The reaction AlCl3 → AlCl* + Cl* + Cl* at a full inhibitor layer of (dimethylamino)trimethylsilane (bound by SiMe3(NMe2) → SiC5H14N* + ½ H2; 2.0 per nm²) on clean (110) surface of molybdenum (1.54 nm² periodic slab model) was studied in r²SCAN+rVV10 (remark: the inhibitors move aside, over an unknown barrier), where its min of the two reacting Al-Cl distances at the TS equals 2.34 Å, its longer reacting Al-Cl distance at the transition state equals 2.57 Å, its d<sub>TS</sub>(Al–Mo), reacting atoms equals 2.93 Å and its d<sub>TS</sub>(Cl–Mo), reacting atoms equals 3.23 Å.